1. KNaCoO$_3$ (potassium sodium cobalt oxide) (C2/c, #15): r²SCAN+U largest spin magnetic moment in an atom-centered sphere 2.15 μB
2. FeRh$_3$Ir intermetallic (P2$_1$/m, #11): r2SCAN largest spin magnetic moment in an atom-centered sphere 3.30 μB
3. Mg3NiO4 (Cmmm): r²SCAN+U largest spin magnetic moment in an atom-centered sphere 1.69 μB
4. CrPd$_6$Au$_5$ intermetallic (P2/m, #10): r2SCAN largest spin magnetic moment in an atom-centered sphere 3.49 μB
5. Ca5AgO6 (C2/m): r2SCAN largest spin magnetic moment in an atom-centered sphere 0.37 μB
6. In$_2$GaVO$_6$ (indium gallium vanadium oxide) (R3, #146): r²SCAN+U largest spin magnetic moment in an atom-centered sphere 1.54 μB
7. LuRuO$_4$ (lutetium ruthenium oxide) (P2$_1$/c, #14): r2SCAN largest spin magnetic moment in an atom-centered sphere 1.36 μB, energy of the most stable non-altermagnetic spin configuration with respect to the most stable altermagnetic one -1.8 meV per magnetic atom
8. marcasite-type nickel diselenide: r2SCAN largest spin magnetic moment in an atom-centered sphere 1.18 μB, energy of the most stable non-altermagnetic spin configuration with respect to the most stable altermagnetic one -22 meV per magnetic atom